DFT results

r²SCAN+rVV10, for one domain at 0 K predicts that Ag2CdI4 (space group I-42m) has a size of the longitudinal piezoelectric coefficient d along c of 0.0 pC/N.
r²SCAN+D4 gives NbAs7O13 (space group R3m) a theoretical band gap of 4.37 eV.
r2SCAN gives Li4BaCaPt4 (space group P4/mmm) a volume of 19.4 Å³/atom.
r²SCAN+rVV10 gives K2YbH2F2 (space group I4/mmm) an energy of formation of -1.91 eV/atom.
r2SCAN predicts that Cs2SnBiAs (space group Ima2) has a net moment of 0.00 μB/atom.
r²SCAN+rVV10 gives Y2SbO2 (space group I4/mmm) an energy of formation of -3.02 eV/atom.
r2SCAN predicts that NaReO4 (space group I41/a) has a density of 5.49 g/cm³, an energy above competing phases of -191 meV/atom and a cohesive energy of 5.31 eV/atom. Experimentally, it has a density of 5.39 g/cm³.
r²SCAN+rVV10 gives BiSnTe4 (space group P-3m1) a width of the hyperbolic range of photon energy of 0.00 eV, a chroma C* of 3, a lightness L* of 86, a redness a* of -3, a yellowness b* of -2 and a share of sunlight that a flat surface absorbs of 35 %.